Computed values

zinc tantalum oxide (Zn3Ta2O8) (C2/c, monoclinic), chromium substituting for tantalum, 1-in-4 replacement; DFT (PBEsol); total spin magnetic moment of the cell 1 μ_B; maximum spin magnetic moment on a single atom 0.859 μ_B
sodium lanthanum tantalum oxide (NaLa2TaO6) (R3, rhombohedral), neutral lanthanum vacancy (site 1 of 2), 30-atom supercell; HSE06 hybrid DFT; total spin magnetic moment of the cell 3 μ_B
AgInGeS4 (I-4, tetragonal), tin substituting for indium, 1-in-5 replacement; N12 (remark: doubtful: the k-mesh, or the interpolation on it, may be too coarse); total spin magnetic moment of the cell 0.928 μ_B
silver indium ditelluride (I-42d, tetragonal), hafnium substituting for silver, 1-in-10 replacement; r2SCAN+D3(BJ) (remark: doubtful: the moment doesn't fit the electron count, so bands are partly filled on this k-mesh); total spin magnetic moment of the cell 2.25 μ_B; maximum spin magnetic moment on a single atom 0.808 μ_B
MnAt2 (C2/m, monoclinic), neutral manganese self-interstitial, 36-atom supercell; r2SCAN+rVV10 (remark: doubtful: the moment doesn't fit the electron count, so bands are partly filled on this k-mesh); total spin magnetic moment of the cell 4.287 μ_B; maximum spin magnetic moment on a single atom 4.621 μ_B
BaCaBiBr (R-3m), neutral Br-on-Bi antisite, 32-atom cell; r2SCAN meta-GGA; total spin magnetic moment of the cell 2 μ_B; maximum spin magnetic moment on a single atom 0.107 μ_B
monoclinic aluminum orthoniobate, iron substituting for aluminum, 25% Fe doping; LDA+U; total spin magnetic moment of the cell 5 μ_B; maximum spin magnetic moment on a single atom 4.170 μ_B
strontium tin oxide (R-3c, rhombohedral), silver substituting for strontium, 25% Ag doping; HSE06 hybrid DFT; total spin magnetic moment of the cell 1 μ_B
radium molybdenum fluoride (RaMoF6) (R-3m, rhombohedral), sulfur substituting for fluorine, 1-in-18 replacement; DFT (PBEsol); total spin magnetic moment of the cell 5 μ_B; maximum spin magnetic moment on a single atom 1.203 μ_B
Sc2Br2Cl (C2/m), neutral Sc interstitial, 30-atom cell; r2SCAN+rVV10; total spin magnetic moment of the cell 0.963 μ_B; maximum spin magnetic moment on a single atom 0.069 μ_B
stannite CZGeS, cobalt substituting for zinc, 1-in-4 replacement; MS0; total spin magnetic moment of the cell 2.999 μ_B; maximum spin magnetic moment on a single atom 2.403 μ_B
CsAcS2 (R-3m), As substituting for S, 1 in 14; DFT (PBEsol); total spin magnetic moment of the cell 1 μ_B; maximum spin magnetic moment on a single atom 0.567 μ_B
cesium chromium telluride (CsCrTe2) (R3m, rhombohedral), neutral chromium vacancy, 28-atom supercell; MVS; total spin magnetic moment of the cell 15 μ_B; maximum spin magnetic moment on a single atom 3.488 μ_B
CsRbK2Cl4 (P2/m), neutral Cs vacancy, 32-atom cell; r2SCAN+rVV10; total spin magnetic moment of the cell 1 μ_B; maximum spin magnetic moment on a single atom 0.148 μ_B
monoclinic zinc tungsten oxide, rhenium substituting for zinc, 1-in-4 replacement; DFT (PBEsol); total spin magnetic moment of the cell 0.999 μ_B; maximum spin magnetic moment on a single atom 0.885 μ_B
lanthanum chromium aluminum sulfide (La3CrAlS7) (P63, hexagonal), neutral oxygen interstitial, 24-atom supercell; r2SCAN meta-GGA; total spin magnetic moment of the cell 8 μ_B; maximum spin magnetic moment on a single atom 3.515 μ_B
cesium tetrabromothallate (P212121, orthorhombic), selenium substituting for bromine (site 1 of 4), 6.25% Se doping; DFT (PBEsol) (remark: doubtful); total spin magnetic moment of the cell 0.333 μ_B; maximum spin magnetic moment on a single atom 0.146 μ_B
francium manganese fluoride (FrMnF3) (Pm-3m, cubic), chromium substituting for manganese, 1-in-6 replacement; r2SCAN+rVV10; total spin magnetic moment of the cell 1 μ_B; maximum spin magnetic moment on a single atom 4.404 μ_B
BaSi2TeO8 (C2/m), Al substituting for Si, 1 in 6; DFT (PBEsol); total spin magnetic moment of the cell 1 μ_B; maximum spin magnetic moment on a single atom 0.552 μ_B
BaBPO5 (P3121), F substituting for O (next to 1 B and 1 P), 1 in 15; r2SCAN meta-GGA; total spin magnetic moment of the cell 1 μ_B; maximum spin magnetic moment on a single atom 0.320 μ_B
lead zirconium titanium oxide (Pb3Zr2TiO9) (Cm, monoclinic), silver substituting for lead (7-fold site), 1-in-9 replacement; r2SCAN+rVV10; total spin magnetic moment of the cell 1 μ_B; maximum spin magnetic moment on a single atom 0.328 μ_B
copper gallium bromide (CuGaBr4) (I-4, tetragonal), tin substituting for gallium, 20% Sn doping; WC; total spin magnetic moment of the cell 0.982 μ_B; maximum spin magnetic moment on a single atom 0.134 μ_B
In2Al6AsSb7 (P3m1), Pb substituting for In (next to 3 As and 1 Sb), 1 in 6; r2SCAN+rVV10 (remark: doubtful); total spin magnetic moment of the cell 0.250 μ_B; maximum spin magnetic moment on a single atom 0.027 μ_B
dibarium silicide (P31m, trigonal), gallium substituting for silicon (3-fold site), 1-in-9 replacement; r2SCAN+D3(BJ); total spin magnetic moment of the cell 1 μ_B; maximum spin magnetic moment on a single atom 0.335 μ_B
c-boron monoarsenide, chromium substituting for boron, 1-in-27 replacement; TASK; total spin magnetic moment of the cell 3 μ_B; maximum spin magnetic moment on a single atom 3.050 μ_B
cesium potassium chloride (Cs3KCl4) (Cmmm, orthorhombic), neutral potassium vacancy, 32-atom supercell; DFT-LDA (remark: doubtful: the moment doesn't fit the electron count, so bands are partly filled on this k-mesh); total spin magnetic moment of the cell 0.806 μ_B; maximum spin magnetic moment on a single atom 0.081 μ_B
O1-nickel(IV) oxide, boron substituting for oxygen, 1-in-18 replacement; r2SCAN+D3(BJ); total spin magnetic moment of the cell 1 μ_B; maximum spin magnetic moment on a single atom 0.391 μ_B
WSeS (P-6m2), neutral W vacancy (next to 6 Se), 24-atom cell; rev-vdW-DF2 (remark: doubtful); total spin magnetic moment of the cell 0.114 μ_B; maximum spin magnetic moment on a single atom 0.010 μ_B
Zn5S3Te2 (R3m, rhombohedral), phosphorus substituting for sulfur (site 3 of 3), 1-in-12 replacement; DFT (PBEsol) (remark: doubtful: the moment doesn't fit the electron count, so bands are partly filled on this k-mesh); total spin magnetic moment of the cell 0.536 μ_B; maximum spin magnetic moment on a single atom 0.048 μ_B
magnesium molybdenum nitride (MgMoN2) (P63/mmc, hexagonal), chromium substituting for magnesium, 1-in-8 replacement; DFT (PBEsol); total spin magnetic moment of the cell 4.002 μ_B; maximum spin magnetic moment on a single atom 3.096 μ_B
barium calcium tin selenide (Ba2CaSnSe4) (P2/m, monoclinic), bismuth substituting for tin, 1-in-4 replacement; DFT (PBEsol) (remark: doubtful); total spin magnetic moment of the cell 0.114 μ_B; maximum spin magnetic moment on a single atom 0.020 μ_B
BeGaAlSe4 (I-4), Pb substituting for Al, 1 in 8; DFT (PBEsol) (remark: doubtful: the moment doesn't fit the electron count, so bands are partly filled on this k-mesh); total spin magnetic moment of the cell 0.750 μ_B; maximum spin magnetic moment on a single atom 0.083 μ_B